Within r²SCAN+rVV10, a suspended 5-cation-layer-thick membrane cut parallel to the (011) plane of polar orthorhombic HfO₂ (Pmn2_1) (indexed on a 3.4 × 5.1 × 3.8 Å cell, at -3% biaxial strain, bare, faces named by its polarization as cut) (remark: not checked against measurements; the film left that phase as it relaxed, and what it became depends on the search) is found to have a mean bond length of O bound to 2 cations (at the polarization's negative face) of 1.97 Å, a mean Bader charge of O bound to 2 cations (at the polarization's negative face) of -1.22 e, a mean bond length of O bound to 3 cations (at the polarization's negative face) of 2.10 Å, a mean Bader charge of O bound to 3 cations (at the polarization's negative face) of -1.32 e, a mean bond length of O bound to 4 cations (at the polarization's negative face) of 2.17 Å and a mean Bader charge of O bound to 4 cations (at the polarization's negative face) of -1.35 e. a freestanding (001)-oriented film of TiO₂ in the α-PbO₂ structure (Pbcn, 6 cation layers thick) (Miller indices referred to a 4.5 × 5.5 × 4.9 Å cell, 2×1 surface cell, 3 H₂O adsorbed per 50 Å² cell on each surface) was studied in r²SCAN+rVV10 (remark: not checked against measurements), where its mean bond length of O bound to 2 cations (at the surface) equals 1.86 Å, its mean Bader charge of O bound to 2 cations (at the surface) equals -1.13 e, its mean bond length of O bound to 3 cations (at the surface) equals 1.99 Å, its mean Bader charge of O bound to 3 cations (at the surface) equals -1.20 e, its mean bond length of OH bound to 1 cation (at the surface) equals 1.94 Å and its mean Bader charge of OH bound to 1 cation (at the surface) equals -0.63 e.